formula; symmetry; case; theory; remark; result
Ga2AlPN2; Imm2; -; optB88-vdW; doubtful: the gap is so narrow that the bands may be crossed or inverted; calculated smallest direct gap 0.340 eV
ordered ZnS0.5Se0.5; P3m1; uniaxial [0001] strain of +0.75%; HSE06 hybrid DFT; -; calculated smallest direct gap 2.629 eV
CsK2Na2H5; C2/m; -; HSE06 hybrid DFT; -; calculated smallest direct gap 3.741 eV
rubidium zinc aluminum bromide RbZnAlBr6; P312; -; HSE06 hybrid DFT; -; "calculated smallest direct gap 4.686 eV; shear modulus (Hill average) 7.20 GPa; Young's modulus (Hill average) 18.86 GPa; elastic constant C11 38.10 GPa; elastic constant C12 16.82 GPa; elastic constant C13 8.97 GPa"
MgCdHg3S5; R3m; -; M06-2X; -; calculated smallest direct gap 3.500 eV
ordered Sc0.25Al0.75N; Amm2; -; DD-r2SCANH; -; calculated smallest direct gap 4.996 eV
MgC2; P42/mnm; -; GW (G0W0@PBE); -; calculated smallest direct gap 4.786 eV
rhombohedral potassium metaniobate; R3m; uniaxial [1-100] strain of -1.5%; HSE06 hybrid DFT; -; calculated smallest direct gap 4.403 eV
rubidium lead antimonide Rb2PbSb2; Ibam; lattice fixed to that of Cs2PbSb2; HISS; -; calculated smallest direct gap 1.099 eV
InB3N4; P-43m; -; GW (G0W0@PBEsol); -; calculated smallest direct gap 4.578 eV
Hf2GeN4; I-42d; -; r2SCAN meta-GGA; -; calculated smallest direct gap 2.111 eV
zirconium orthogermanate; Cmmm; +3% (001) biaxial strain; HSE06 hybrid DFT; -; calculated smallest direct gap 2.974 eV